Calculated properties

formula; system; theory; remark; stable charge with the Fermi level at the VBM of monoclinic HfO2 [e]; stable charge with the Fermi level at the CBM of monoclinic HfO2 [e]
O vacancy with added N near the interface of monoclinic HfO2(001) on amorphous SiO2; 0.2 Å into the monoclinic HfO2 from interface 1; HSE; "one site in one model; shallow levels aren't counted; includes a wider rearrangement of the stack"; 3; -1